Calculated properties

According to r²SCAN, an O atom (bonded to 4 In; 3.19 Å from the defect) at interstitial H (charge -1; as H on metal; nearest metals In at 1.8 Å, In at 3.1 Å, In at 3.4 Å, In at 3.5 Å and In at 3.5 Å) in In-Ga-Zn oxide (amorphous, 4:1:1 metal atomic ratio) (remark: such values missed their lab check; a learned potential made the glass; usually not the lowest form at this charge; the sign means little, as η is near 1) has a ¹⁷O quadrupolar coupling constant C_Q of -2.68 MHz and an asymmetry parameter η of the electric field gradient tensor of 0.98.
According to HSE06 on r²SCAN geometries, an O atom (bonded to 1 In and 3 Zn; 2.37 Å from the defect) at an O vacancy with one H 2.1 Å away (charge -1; as H on metal; the missing O was bonded to 2 In and 2 Zn; the metals nearest to the vacant site are In at 1.4 Å, Zn at 2.2 Å, Zn at 2.6 Å, Zn at 2.7 Å and In at 2.7 Å) in In-Ga-Zn oxide (amorphous, 5:1:6 metal atomic ratio) (remark: such values missed their lab check; a learned potential made the glass; the structure isn't a minimum in HSE06; it may ionize in a larger cell; metals trap two of the electrons, and in HSE06 such forms are almost never as stable as charge +1; the sign means little, as η is near 1) has a ¹⁷O quadrupolar coupling constant C_Q of -3.49 MHz.
At the r²SCAN level, an O atom (bonded to 3 In and 1 Ga at 1.84 to 2.48 Å) in amorphous In-Ga-Zn oxide (In:Ga:Zn = 3:1:1) (defect-free, quenched sample 5) (remark: such values missed their lab check; a learned potential made the glass) shows a ¹⁷O quadrupolar coupling constant C_Q of 3.31 MHz and an asymmetry parameter η of the electric field gradient tensor of 0.71.
According to r²SCAN, an O atom (bonded to 1 In and 3 Ga at 1.90 to 2.19 Å) in In-Ga-O in the amorphous phase (In:Ga at. ratio 1:2) (defect-free, quenched sample 7) (remark: such values missed their lab check; a learned potential made the glass; the sign means little, as η is near 1) has a ¹⁷O quadrupolar coupling constant C_Q of 2.76 MHz and an asymmetry parameter η of the electric field gradient tensor of 0.91.
According to LAK on r²SCAN geometries, an O atom (bonded to 2 In and 1 Ga; 2.81 Å from the defect) at an O vacancy holding one H (charge +1; as H on metal; the missing O was bonded to 2 In and 2 Zn; nearest metals Zn at 2.0 Å, In at 2.3 Å, In at 2.3 Å, Zn at 3.0 Å and Zn at 3.1 Å) in In-Ga-Zn oxide (amorphous, 2:1:3 metal atomic ratio) (remark: such values missed their lab check; a learned potential made the glass) has a ¹⁷O quadrupolar coupling constant C_Q of 3.52 MHz.
At the HSE06 on r²SCAN geometries level, an O atom (bonded to 2 Ga and 2 Zn; 2.42 Å from the defect) at interstitial H (charge -1; as H on metal; nearest metals Ga at 1.7 Å, Zn at 1.8 Å, Ga at 2.2 Å, Zn at 3.0 Å and Ga at 3.1 Å) in Ga-Zn-O in the amorphous phase (Ga:Zn at. ratio 2:1) (remark: such values missed their lab check; a learned potential made the glass; usually not the lowest form at this charge) shows a ¹⁷O quadrupolar coupling constant C_Q of -2.99 MHz.
At the HSE06 on r²SCAN geometries level, an O atom (bonded to 3 In at 2.12 to 2.22 Å) in In-Zn-O in the amorphous phase (In:Zn at. ratio 5:1) (defect-free, quenched sample 6) (remark: such values missed their lab check; a learned potential made the glass) shows a ¹⁷O quadrupolar coupling constant C_Q of -2.00 MHz.
At the LAK on r²SCAN geometries level, an O atom (bonded to 2 In and 2 Ga; 2.84 Å from the defect) at an O vacancy holding two H (charge 0; as two H on metals; the missing O was bonded to 2 In and 1 Zn; nearest metals Zn at 2.0 Å, In at 2.1 Å, Zn at 2.9 Å, In at 3.1 Å and Zn at 3.4 Å) in amorphous In-Ga-Zn oxide (In:Ga:Zn = 2:1:2) (remark: such values missed their lab check; a learned potential made the glass; includes a lasting rearrangement of the glass) shows a ¹⁷O quadrupolar coupling constant C_Q of 2.04 MHz.
At the LAK on r²SCAN geometries level, an O atom (bonded to 4 Zn; 3.06 Å from the defect) at interstitial H (charge -1; as H on metal; nearest metals Zn at 1.6 Å, Ga at 2.6 Å, Zn at 2.7 Å, Zn at 3.0 Å and Ga at 3.0 Å) in amorphous Ga-Zn oxide (Ga:Zn = 1:5) (remark: such values missed their lab check; a learned potential made the glass; usually not the lowest form at this charge; includes a lasting rearrangement of the glass) shows a ¹⁷O quadrupolar coupling constant C_Q of -1.56 MHz.
According to LAK on r²SCAN geometries, an O atom (neighbours Ga at 1.90 Å (which has 5 O), In at 2.06 Å (5 O), In at 2.12 Å (6 O); 2.75 Å from the defect) at interstitial H (charge -1; as H on metal; nearest metals In at 1.8 Å, In at 2.0 Å, Ga at 2.9 Å, In at 3.1 Å and In at 3.3 Å) in In-Ga-O in the amorphous phase (In:Ga at. ratio 3:1) (remark: such values missed their lab check; a learned potential made the glass; usually not the lowest form at this charge) has a ¹⁷O quadrupolar coupling constant C_Q of 3.91 MHz and an asymmetry parameter η of the electric field gradient tensor of 0.75.
According to LAK on r²SCAN geometries, an O atom (bonded to 2 Ga and 2 Zn; 3.21 Å from the defect) at an O vacancy (charge 0; the missing O was bonded to 1 Ga and 3 Zn; nearest metals Zn at 1.6 Å, Zn at 1.6 Å, Zn at 1.9 Å, Ga at 2.2 Å and Ga at 3.2 Å) in Ga-Zn-O in the amorphous phase (Ga:Zn at. ratio 1:1) (remark: such values missed their lab check; a learned potential made the glass) has a ¹⁷O quadrupolar coupling constant C_Q of 1.39 MHz.
According to HSE06 on r²SCAN geometries, an O atom (bonded to 2 In and 1 Ga; 2.97 Å from the defect) at an O vacancy with one H 3.7 Å away (charge -1; as H on metal; the missing O was bonded to 1 In, 1 Ga and 1 Zn; the metals nearest to the vacant site are In at 2.2 Å, In at 2.6 Å, Ga at 3.3 Å, Zn at 3.6 Å and Ga at 3.8 Å) in In-Ga-Zn oxide (amorphous, 2:1:1 metal atomic ratio) (remark: such values missed their lab check; a learned potential made the glass; it may ionize in a larger cell; metals trap two of the electrons, and in HSE06 such forms are almost never as stable as charge +1; includes a lasting rearrangement of the glass) has a ¹⁷O quadrupolar coupling constant C_Q of 5.97 MHz.
At the LAK on r²SCAN geometries level, an O atom (bonded to 1 In, 1 Ga and 1 Zn; 2.67 Å from the defect) at an O vacancy holding one H (charge -1; as H on metal; the missing O was bonded to 3 Ga; nearest metals Ga at 1.6 Å, Ga at 1.7 Å, Ga at 2.1 Å, Ga at 3.4 Å and Ga at 3.5 Å) in In-Ga-Zn oxide (amorphous, 1:4:1 metal atomic ratio) (remark: such values missed their lab check; a learned potential made the glass; metals trap two of the electrons, and in HSE06 such forms are almost never as stable as charge +1) shows a ¹⁷O quadrupolar coupling constant C_Q of 4.88 MHz.
At the LAK on r²SCAN geometries level, an O atom (bonded to 4 Zn; 3.55 Å from the defect) at interstitial H (charge -1; as a hydroxyl; nearest metals Zn at 2.4 Å, Ga at 2.6 Å, Zn at 2.6 Å, Ga at 2.6 Å and Zn at 3.0 Å) in Ga-Zn-O in the amorphous phase (Ga:Zn at. ratio 1:2) (remark: such values missed their lab check; a learned potential made the glass; metals trap two of the electrons, and in HSE06 such forms are almost never as stable as charge +1) shows a ¹⁷O quadrupolar coupling constant C_Q of 1.12 MHz.
According to r²SCAN, an O atom (bonded to 3 In and 1 Zn; 2.96 Å from the defect) (the lower in coupling of 2 such) at an O vacancy with one H 3.8 Å away (charge -1; as H on metal; the missing O was bonded to 1 Ga and 2 Zn; the metals nearest to the vacant site are In at 1.6 Å, In at 1.8 Å, Zn at 1.9 Å, Zn at 3.5 Å and In at 3.6 Å) in In-Ga-Zn oxide (amorphous, 5:1:3 metal atomic ratio) (remark: such values missed their lab check; a learned potential made the glass; it may ionize in a larger cell; metals trap two of the electrons, and in HSE06 such forms are almost never as stable as charge +1) has a ¹⁷O quadrupolar coupling constant C_Q of 0.84 MHz and an asymmetry parameter η of the electric field gradient tensor of 0.37.
At the HSE06 on r²SCAN geometries level, an O atom (bonded to 2 Ga and 1 Zn; 3.85 Å from the defect) at interstitial H (charge +1; as a hydroxyl; nearest metals Ga at 2.3 Å, Zn at 2.4 Å, Zn at 2.8 Å, Ga at 3.0 Å and Ga at 3.3 Å) in Ga-Zn-O in the amorphous phase (Ga:Zn at. ratio 5:1) (remark: such values missed their lab check; a learned potential made the glass) shows a ¹⁷O quadrupolar coupling constant C_Q of 6.79 MHz.